Computed values

| Compound | System | Theory | Remark | Result |
|---|---|---|---|---|
| extra H atom at an interstitial site near the amorphous Al2O3/amorphous InGaZn4O7 interface | 1.5 Å into the amorphous Al2O3 from interface 2, bonded to 1 O at charge +1, bonded to 2 Al at charge -1 | HSE06 hybrid DFT | one site in one model | net spin moment (charge state -1) 0.00 μB; length of the H atom's shortest bond, to Al (charge state -1) 1.612 Å; intrinsic atomic orbital (IAO) charge of the H atom (charge state -1) -0.26 e |
| near-interfacial H_i defect in the a-HfO2/single-layer MoS2 heterostructure | 5.4 Å into the amorphous HfO2 from interface 2, bonded to 1 O at charge +1, bonded to 3 Hf at charge -1 | HSE06+D3(BJ) | one site in one model | net spin moment (charge state +1) 0.00 μB; length of the H atom's shortest bond, to O (charge state +1) 0.995 Å; intrinsic atomic orbital (IAO) charge of the H atom (charge state +1) 0.37 e |
| C3≡Si• dangling bond near the SiO2/4H-SiC(1-100) interface | 0.4 Å into the 4H-SiC from interface 2 | HSE06 hybrid DFT | one site in one model | net spin moment (charge state -1) 0.00 μB; length of the Si atom's shortest bond, to C (charge state -1) 1.936 Å; intrinsic atomic orbital (IAO) charge of the Si atom (charge state -1) 0.33 e |
| a-HfO2/a-InGaZn4O7 interface with a nearby oxygen vacancy | 6.7 Å into the amorphous InGaZn4O7 from interface 1, at a site bonded to 2 Ga + 1 Zn | HSE06 hybrid DFT | one site in one model | net spin moment (charge state +2) 0.00 μB; shortest distance across the vacancy, Ga-Ga (charge state +2) 3.29 Å |
| an In vacancy with added 3 H near the interface of amorphous HfO2 on amorphous In3GaZn2O8 | 3.2 Å into the amorphous In3GaZn2O8 from interface 1 | HSE06 hybrid DFT | one site in one model | net spin moment (charge state 0) 0.00 μB |
| Au-adatom defect on free-standing monolayer PdSe2 in the pentagonal phase | - | HSE06 hybrid DFT | such sites, shapes and spins missed their lab check | net spin moment (charge +1) 0.0 μB; distance from the Au atom to its nearest neighbour, Se (charge +1) 2.57 Å; height of the Au atom above the sheet's outer atomic plane (charge +1) 1.15 Å; Bader charge of the Au atom (charge +1) 0.18 e; net spin moment (charge 0) 1 μB; distance from the Au atom to its nearest neighbour, Se (charge 0) 2.38 Å |
| Zr substituting for W adjacent to V_Se in free-standing monolayer 2H-WSe2 | - | HSE06 hybrid DFT | the spin is unsure; such sites, shapes and spins missed their lab check | net spin moment (charge +1) 3 μB; net spin moment (charge 0) 2 μB |
| V_N near the Si3N4/Si(001) interface | 2.3 Å into the amorphous Si3N4 from interface 2, at a site bonded to 3 Si | HSE06 hybrid DFT | one site in one model | net spin moment (charge state +1) 0.00 μB; shortest distance across the vacancy, Si-Si (charge state +1) 2.46 Å |
| single Si vacancy in the near-interface region of SiO2 on (110)-oriented Si | 2.9 Å into the Si from interface 1, at a site bonded to 4 Si | HSE06 hybrid DFT | one site in one model | net spin moment (charge state 0) 0.00 μB; shortest distance across the vacancy, Si-Si (charge state 0) 2.71 Å; largest Hirshfeld spin of one atom, on Si (charge state 0) -0.14 μB |
| interstitial H near the interfaces of the HfO2/SiO2 stack on Si(001) | 1.0 Å into the Si from interface 1, the upper (001) face of Si against SiO2, bonded to 2 Si at charge +1, bonded to 1 Si at charge -1 | HSE06 hybrid DFT | one site in one model; its depth differs with its charge | net spin moment (charge state -1) 0.00 μB; length of the H atom's shortest bond, to Si (charge state -1) 1.497 Å; intrinsic atomic orbital (IAO) charge of the H atom (charge state -1) -0.19 e |
| one F atom on free-standing monolayer h-BN with a four-atom hole (one N and its three neighbours) whose 6 rim atoms are replaced by O | at the transition state for passing through | rev-vdW-DF2 on r2SCAN+rVV10 geometries | - | net spin moment 1 μB |
| H interstitial near the o-Hf0.5Zr0.5O2(100)/a-SiO2 interface | 4.1 Å into the orthorhombic Hf0.5Zr0.5O2 from interface 2, bonded to 1 O at charge +1, bonded to 1 Hf + 2 Zr at charge -1 | HSE06 hybrid DFT | one site in one model; the H stays a proton, with its electrons on the stack's own atoms | net spin moment (charge state 0) 1 μB; length of the H atom's shortest bond, to O (charge state 0) 1.004 Å; intrinsic atomic orbital (IAO) charge of the H atom (charge state 0) 0.29 e; largest Hirshfeld spin of one atom, on Zr (charge state 0) 0.30 μB |
| interstitial O near the interface of amorphous SiO2 on amorphous InGaZnO4 | 1.7 Å into the amorphous InGaZnO4 from interface 2, bonded to 1 O at charge +2, bonded to 1 Ga + 1 In + 1 Zn at charge -2 | HSE06 hybrid DFT | one site in one model | net spin moment (charge state -2) 0.00 μB; length of the O atom's shortest bond, to Zn (charge state -2) 1.883 Å; intrinsic atomic orbital (IAO) charge of the O atom (charge state -2) -1.02 e |
| near-interface O dangling bond bonded to two Hf for a-HfO2 on 1L-WS2 | 1.2 Å into the amorphous HfO2 from interface 1 | HSE06+D3(BJ) | one site in one model | net spin moment (charge state +1) 0.00 μB; length of the O atom's shortest bond, to O (charge state +1) 1.464 Å; intrinsic atomic orbital (IAO) charge of the O atom (charge state +1) -0.43 e |
| Mo on S's site in free-standing monolayer 2H-WS2 | - | HSE06 hybrid DFT | such sites, shapes and spins missed their lab check | net spin moment (charge -1) 3 μB; distance from the Mo atom to its nearest neighbour, W (charge -1) 2.73 Å; Bader charge of the Mo atom (charge -1) 0.48 e |
| N-decorated O vacancy near the interface of amorphous Al2O3 on amorphous In3GaZn2O8 | 0.4 Å into the amorphous Al2O3 from interface 2 | HSE06 hybrid DFT | one site in one model | net spin moment (charge state -1) 0.00 μB; length of the N atom's shortest bond, to Al (charge state -1) 1.806 Å; intrinsic atomic orbital (IAO) charge of the N atom (charge state -1) -1.07 e |
| S site substituted by O2 in free-standing 2D 1T-ZrS2 | - | HSE06 hybrid DFT | the same atoms are lower as another defect; such sites, shapes and spins missed their lab check | net spin moment (charge +2) 0.0 μB; net spin moment (charge +1) 1 μB; net spin moment (charge 0) 0.0 μB; net spin moment (charge -2) 0.0 μB |
| zinc substituting for germanium in a free-standing black-phosphorus-like puckered GeS monolayer | - | HSE06 hybrid DFT | such sites, shapes and spins missed their lab check | net spin moment (charge -2) 0.0 μB; distance from the Zn atom to its nearest neighbour, S (charge -2) 2.27 Å; Bader charge of the Zn atom (charge -2) 0.79 e |
| O vacancy near the interface of a-HfO2 on ML WSe2 | 6.3 Å into the amorphous HfO2 from interface 2, at a site bonded to 3 Hf | HSE06+D3(BJ) | one site in one model; the defect moves or rebonds away from this site | net spin moment (charge state +2) 0.00 μB; shortest distance across the vacancy, Hf-Hf (charge state +2) 3.42 Å |
| C3≡Si• dangling bond near the Al2O3/4H-SiC(0001) interface | 0.9 Å into the 4H-SiC from interface 1, the Si face, (0001), of 4H-SiC against Al2O3 | HSE06 hybrid DFT | one site in one model | net spin moment (charge state +1) 0.00 μB; length of the Si atom's shortest bond, to C (charge state +1) 1.804 Å; intrinsic atomic orbital (IAO) charge of the Si atom (charge state +1) 1.21 e |
| Se_Mo in free-standing monolayer 2H-MoSe2 | - | HSE06 hybrid DFT | may be a broken-symmetry spin state; such sites, shapes and spins missed their lab check | net spin moment (charge 0) 0.0 μB; net spin moment (charge -2) 0.0 μB |
| Te_Se in free-standing monolayer InSe | - | HSE06 hybrid DFT | such sites, shapes and spins missed their lab check | net spin moment (charge +1) 1 μB; distance from the Te atom to its nearest neighbour, In (charge +1) 2.80 Å; Bader charge of the Te atom (charge +1) -0.54 e; net spin moment (charge 0) 0.0 μB; distance from the Te atom to its nearest neighbour, In (charge 0) 2.82 Å; Bader charge of the Te atom (charge 0) -0.56 e |
| a-ZrO2/a-Al2O3 interface with a nearby oxygen vacancy | 4.2 Å into the amorphous ZrO2 from interface 1, at a site bonded to 3 Zr | HSE06 hybrid DFT | one site in one model | net spin moment (charge state 0) 0.00 μB; shortest distance across the vacancy, Zr-Zr (charge state 0) 3.20 Å |
| near-interfacial (V_O + H) defect in the a-Al2O3/bixbyite In2O3(001) heterostructure | 4.7 Å into the bixbyite In2O3 from interface 1 | HSE06 hybrid DFT | one site in one model | net spin moment (charge state +1) 0.00 μB; length of the H atom's shortest bond, to In (charge state +1) 2.101 Å; intrinsic atomic orbital (IAO) charge of the H atom (charge state +1) -0.24 e |